Calculated properties

- Sc<sub>2</sub>Ge<sub>2</sub>Te<sub>5</sub> (space group P-3m1): DFT-LDA (remark: doubtful: it includes the strain energy of another functional's geometry) formation energy -0.7 eV/atom
- CuAg<sub>3</sub>I<sub>4</sub> (space group P-43m): DFT (PBEsol) formation energy -0.3 eV/atom
- Sr2CuO4 (space group I4/mmm): MACE-MPA-0 (machine-learned potential) formation energy -2.0 eV/atom
- SnSi<sub>4</sub>Ge<sub>4</sub>C (space group Cm): optB88-vdW formation energy 0.2 eV/atom
- PtPd<sub>2</sub>Ni<sub>3</sub>Si<sub>3</sub> (space group Amm2): DFT (PBEsol) formation energy -0.7 eV/atom
- CuTaS<sub>3</sub> (space group Pnma): SevenNet-0 (machine-learned potential) formation energy -0.8 eV/atom
- cadmium metasilicate (space group R32): MACE-MPA-0 (machine-learned potential) formation energy -1.9 eV/atom; vs observed: CdSiO3 (phase not stated): formation enthalpy = -271.06 kcal/mol, or -2.3509 eV/atom (298 K)
- YSc2AlO6 (space group R3): MACE-MPA-0+D3(BJ) (machine-learned potential) formation energy -3.6 eV/atom
- FeTeSe (space group Pmn2<sub>1</sub>): PET-OMat-S (machine-learned potential) formation energy -0.3 eV/atom
- K5AuAs2 (space group P63/mmc): PET-OMAD-S (machine-learned potential) formation energy -0.4 eV/atom
- In<sub>2</sub>Ga<sub>2</sub>AlAs<sub>5</sub> (space group R3m): DFT (r2SCAN) (remark: doubtful: it includes the strain energy of another functional's geometry) formation energy -0.4 eV/atom
- Zr2Ag (space group I4/mmm): DFT (PBE) (remark: doubtful: it includes the strain energy of another functional's geometry) formation energy -0.1 eV/atom